{"formula": "the transition state of the gas-phase silylation WO2Cl2 + SiH2Cl2 → WO2(SiHCl2)Cl + HCl", "case": "singlet path", "xc": "ωB97X-D3(BJ)", "interatomic distance R(H-Cl) of the incipient bond [Å]": 1.42, "Mayer's bond order for the nascent hydrogen-chlorine bond": 0.59}